DFT results

amorphous InGaZnO4 (cooled at 270 K/ps), O atom (bonded to 2 In and 2 Zn; 3.56 Å from the defect) at interstitial H (charge -1; as a hydroxyl; nearest metals Ga at 2.5 Å, In at 2.7 Å, Zn at 3.0 Å, In at 3.4 Å and In at 3.5 Å); LAK on r2SCAN geometries (remark: such values missed their lab check; a learned potential made the glass; it may ionize in a larger cell; metals trap two of the electrons, and in HSE06 such forms are almost never as stable as charge +1); C_Q(¹⁷O): 1.97 MHz